## ZrO2/SiO2 on a (001)-oriented silicon substrate, Si dangling bond (backed by three Si) (charge -1; 0.2 Å into the Si from the Si/SiO2 interface at the channel's upper face; nearest its centre are Si at 0.0 Å, Si at 2.4 Å and Si at 2.4 Å) in a stack
PBEsol on HSE06 geometries results
remark: atoms' shifts narrowly missed their lab check; one small model of the interface
defect-induced initial-state Si 2p core-level shift for one atom 0.0 Å from the defect center: -0.98 eV
defect-induced chemical shift of the silicon 2p binding energy (initial state, one atom, lower-valued of 2 environments at 2.4 Å from the defect centre): -0.53 eV
defect-induced Si 2p core-level binding energy shift (initial-state approximation, mean of 2 atoms at 2.4 Å from the defect centre, higher-valued of 2 groups there): -0.42 eV
defect-induced initial-state O 1s core-level shift for one atom 3.4 Å from the defect center: -0.44 eV
defect-induced initial-state Si 2p core-level shift for one atom 3.7 Å from the defect center: -0.36 eV
defect-induced initial-state Si 2p core-level shift for one atom 3.8 Å from the defect center: -0.36 eV

## 4H-SiC/SiO2 heterostructure formed on the polar faces, C vacancy (charge -2; 1.3 Å into the 4H-SiC from the interface at the Si face (0001) of 4H-SiC; nearest its centre are Si at 1.1 Å, Si at 1.9 Å and Si at 1.9 Å) in a stack
PBEsol on HSE06 geometries results
remark: atoms' shifts narrowly missed their lab check; one small model of the interface
defect-induced initial-state Si 2p core-level shift for one atom 1.1 Å from the defect center: -1.17 eV
defect-induced ΔE_B(Si 2p) (initial state, averaged over 2 atoms 1.9 Å from the defect center): -1.47 eV
defect-induced initial-state Si 2p core-level shift for one atom 2.0 Å from the defect center: -1.66 eV
defect-induced initial-state O 1s core-level shift for one atom 2.6 Å from the defect center: -1.61 eV
defect-induced chemical shift of the carbon 1s binding energy (initial state, one atom, lower-valued of 2 environments at 3.0 Å from the defect centre): -1.18 eV
defect-induced C 1s core-level binding energy shift (initial-state approximation, mean of 2 atoms at 3.0 Å from the defect centre, higher-valued of 2 groups there): -0.66 eV

## Si3N4/Si(001) interface, interstitial H (charge +1; 4.2 Å into the amorphous Si3N4 from the interface; nearest its centre are H at 0.0 Å, N at 1.0 Å and N at 2.1 Å) in a stack
PBEsol on HSE06 geometries results
remark: atoms' shifts narrowly missed their lab check; one small model of the interface
defect-induced ΔE_B(Si 2p) (initial state, one atom 2.8 Å from the defect center, 2nd highest of 3 distinct values there): 0.45 eV
initial-state Si 2p core-electron binding energy shift (ΔCEBE) induced by the defect on one atom lying 2.8 Å from its centre, the highest in value of 3 classes at that radius: 0.61 eV
defect-induced initial-state N 1s core-level shift for one atom 2.9 Å from the defect center: 0.29 eV
defect-induced initial-state N 1s core-level shift for one atom 3.0 Å from the defect center: 0.13 eV
defect-induced initial-state N 1s core-level shift for one atom 3.1 Å from the defect center: 0.69 eV
defect-induced initial-state Si 2p core-level shift for one atom 3.2 Å from the defect center: 0.38 eV